[RPA+rSE@PBEsol//r²SCAN+rVV10] H2S on amorphous SiO2 bearing 4.1 nm⁻² F, adsorbed without dissociation, 0.69/nm² (remark: not checked against measurements; one small patch, and a learned potential made the glass; the surface is metastable, as it has a lower form): electronic adsorption energy ΔE_ads, exothermic negative = -0.26 eV
[DFT-r2SCAN] amorphous InGaZnO4, O atom (bonded to 1 In, 1 Ga and 1 Zn; 2.68 Å from the defect) at interstitial H (charge +1; as a hydroxyl; nearest metals Zn at 2.3 Å, Zn at 2.5 Å, In at 2.5 Å, In at 2.6 Å and In at 2.8 Å) (remark: such values missed their lab check; a learned potential made the glass): ¹⁷O quadrupole coupling constant (C_Q) = 5.45 MHz, electric-field-gradient (EFG) asymmetry η = 0.64